| Compound | Space group | System | Theory | Result |
|---|---|---|---|---|
| Zn2TiON2 | Cmc21 | - | DFT-r2SCAN | calculated Eg 2.33 eV |
| AgAu(CN)4 | P2/c | - | DFT-HSE06 | calculated smallest direct gap 4.21 eV |
| CdZn2Te3 | No. 9 | - | an optimally tuned hybrid (PBE-based, with a spin-orbit correction) | min. direct gap minus Eg (optimally tuned hybrid DFT) 0.00 eV |
| Cs3PO4 | No. 62 | - | DFT-r2SCAN | magnetic moment 0.00 μB per atom |
| ZnGeAsP | I212121 | - | the study of doping limits (r²SCAN, against HSE06's band edges) | CBM energy minus n-type Fermi-level pinning energy 0.423 eV; lowest Fermi level attainable by p-type doping, referenced to the VBM -0.27 eV |
| La3Sn | No. 221 | (100) facet | DFT-r2SCAN | surface formation energy 0.79 J/m² |
| Ni2AuAl | P4/mmm | (111) surface, no spin | DFT-r2SCAN | surface formation energy 1.68 J/m² |
| Y3SiO | Pnma | - | DFT-r2SCAN | elongation of the Wulff polyhedron 1.01; ECS flatness 1.04; relative area of the most exposed facet family in the Wulff construction 20 %; Wulff-averaged surface energy 1.134 J/m²; formation energy E_f of 5 nm NPs -1.450 eV/atom; Wadell sphericity of the Wulff polyhedron 0.97 |